With ωB97M-V/C-PCM//B3LYP-D4, we obtain for the aqueous cleavage of the Si-O bond of Si(CH3)3-OSi(OH)3 (a cluster model of a silylated oxide or low-k film) by water (helped by H2SO4) (3 further explicit waters, etchant at 1 mol/L, its parts already together, direct path with no adduct) (remark: this method missed its lab check) an effective activation Gibbs energy at 25 °C (maximum rise above the lowest preceding minimum, reactants included) of 78.1 kJ/mol and a log10 of the per-bond transition state theory rate in s⁻¹ at 25 °C with 1 M preformed etchant complex of -0.9.

With PBE0-D3(BJ)/SMD//B3LYP-D4, we obtain for the Si–N scission reaction between F⁻ and a water-solvated silicon nitride cluster (Si(NHSiH$_{3}$)$_{2}$F-NHSiH$_{3}$) (3 additional explicit water molecules, 1 M etchant, associative pathway, not the lowest path found) (remark: this method missed its lab check; ωB97M-V's Si-N barriers are far below those from measured etch rates) an effective activation Gibbs energy at 25 °C (maximum rise above the lowest preceding minimum, reactants included) of 85.8 kJ/mol.

With r2SCAN-D4/SMD//B3LYP-D4, we obtain for the SiH$_{2}$F-H + CH3CO3H reaction (Si–H oxidation, aqueous) (1 M etchant, +3 explicit H2O, multi-step oxidation) (remark: this method missed its lab check) an effective activation Gibbs energy at 25 °C (maximum rise above the lowest preceding minimum, reactants included) of 40.6 kJ/mol and a log10 of the per-bond transition state theory rate in s⁻¹ at 25 °C in 1 M etchant of 5.7.

Calculations on the aqueous cleavage of the Si-O bond of Si(OH)3-OSiH3 (a cluster model of SiO2) by HF (1 further explicit water, etchant at 1 mol/L, associative path) with LC-ωPBE-D3(BJ)/SMD//B3LYP-D4 (remark: this method missed its lab check) yield an effective activation Gibbs energy at 25 °C (maximum rise above the lowest preceding minimum, reactants included) of 78.0 kJ/mol and a log10 of the per-bond transition state theory rate in s⁻¹ at 25 °C in 1 M etchant of -0.9.

With PBE0-D3(BJ)/SMD//B3LYP-D4, we obtain for Si-Si scission by HCl(aq) (Si model cluster: SiH$_{2}$(SiH$_{3}$)-SiH$_{3}$) (direct reaction with 1 M pre-associated etchant without forming an adduct, 3 extra explicit solvent waters) (remark: this method missed its lab check) an effective activation Gibbs energy at 25 °C (maximum rise above the lowest preceding minimum, reactants included) of 130.8 kJ/mol and a log10 of the per-bond transition state theory rate in s⁻¹ at 25 °C with 1 M preformed etchant complex of -10.1.

With r2SCAN-D4/SMD//B3LYP-D4, we obtain for germanium Ge-Ge bond oxidation (aqueous, oxidizer H$_{2}$O$_{2}$, cluster model GeH(GeH$_{3}$)(OH)-GeH$_{3}$) (with 3 extra explicit solvent waters and 1 molar etchant, an alternative (concerted oxidation) to the lowest-lying pathway found) (remark: this method missed its lab check; ωB97M-V's barriers for Ge and SiGe are far above those from measured etch rates) an effective activation Gibbs energy at 25 °C (maximum rise above the lowest preceding minimum, reactants included) of 92.1 kJ/mol.

Calculations on the aqueous cleavage of the Si-O bond of Si(OH)2-O in the ring Si(OH)2O(Si(OH)2O)3 (a cluster model of SiO2) by acid hydrolysis with H3O⁺ (3 extra explicit H2O, [etchant] = 1 M, associative pathway) with PBE0-D3(BJ)/SMD//B3LYP-D4 (remark: this method missed its lab check; probably too high, as the hydronium must stay beside the bond) yield an effective activation Gibbs energy at 25 °C (maximum rise above the lowest preceding minimum, reactants included) of 84.1 kJ/mol and a log10 of the per-bond transition state theory rate in s⁻¹ at 25 °C in 1 M etchant of -1.9.

Calculations on Si–N bond cleavage by aqueous OH⁻ in the silicon nitride cluster model Si(NHSiH$_{3}$)$_{2}$(OH)-NHSiH$_{3}$ (3 additional explicit water molecules, 1 M etchant, associative pathway, not the lowest path found) with DLPNO-CCSD(T)/CBS//B3LYP-D4 plus ωB97M-V/SMD solvation (remark: this method missed its lab check; ωB97M-V's Si-N barriers are far below those from measured etch rates) yield an effective activation Gibbs energy at 25 °C (maximum rise above the lowest preceding minimum, reactants included) of 65.0 kJ/mol.